DFT results

[HSE06] Cu15Sc7Ir8O30 (C2/m): net magnetization = 0.00 μ_B/atom
[r2SCAN] Y9Pd6H (R3, No. 146): net magnetization = 0.00 μ_B/atom
[r2SCAN] Ba3SnGe3Se (C2/m, No. 12): net magnetization = 0.00 μ_B/atom
[r2SCAN] Ac4Be3O9 (P21): net magnetization = 0.00 μ_B/atom